Simulation summary

- ordered Al1.25Ga0.75O3 (No. 1): HSE06 (remark: doubtful: the cell isn't fully relaxed) energy of mixing from Ga2O3 and Al2O3 in the Pbcn structure 2.679 meV/atom